DFT results

With scalar-relativistic r2SCAN, we obtain for a pair of neutral Ar and Ca atoms in vacuum (minimum-energy electronic state among those found) an ε$_{HOMO}$(R = 0.5 Å) of -3.67 eV, an ε$_{HOMO}$(R = 0.6 Å) of -5.42 eV, an ε$_{HOMO}$(R = 0.7 Å) of -4.44 eV, an ε$_{HOMO}$(R = 0.8 Å) of -4.48 eV, an ε$_{HOMO}$(R = 0.9 Å) of -3.48 eV and an ε$_{HOMO}$(R = 1 Å) of -3.20 eV.
Calculations on an ordered monolayer of the amine C12H27N (R-NH2 → RNH2*, R = dodecyl) on bare ($\bar{1}$11) surface of the monoclinic polymorph of ZrO$_2$ (Γ = 2.25 molecules nm⁻², 1/cell) with rev-vdW-DF2 (remark: this kind of calculation missed its lab check; such changes were mostly too negative) yield a coating-induced vacuum level shift without band bending of -1.34 eV.